DFT results

We ran DFT-r2SCAN on an O atom (neighbours Zn at 1.84 Å (which has 4 O), Ga at 1.88 Å (5 O), In at 2.14 Å (6 O); 2.32 Å from the defect) at an O vacancy (charge 0; the missing O was bonded to 1 In, 1 Ga and 2 Zn; nearest metals Ga at 1.6 Å, Zn at 1.9 Å, Zn at 2.5 Å, In at 2.5 Å and Ga at 3.5 Å) in amorphous InGaZnO4 quenched at 3 K/ps (remark: not checked against measurements; a learned potential made the glass; with the core hole its sign may differ) and found that its initial-state O 1s binding-energy shift (relative to its element's mean in the defect-free film) is -0.56 eV and its initial-state O 1s binding-energy shift (relative to the same atom without the defect) is 0.35 eV.